DFT results

compound, symmetry, system, method, remark, calculated band gap [eV]
Cu1 Mo1 O4, "Cmmm, No. 65", -, HSE06, doubtful, 1.41
Co2WSi3, P-4m2, -0.8% biaxial strain in the (001) plane, PBEsol+DMFT, -, 0.00
Cu1 P1 Si1 Zr1, "P4/nmm, No. 129", -, HSE06, -, 0.00
C2 N2 Te3, "Pnma, No. 62", at p = 0.5 GPa, DD-RSH-CAM, -, 2.82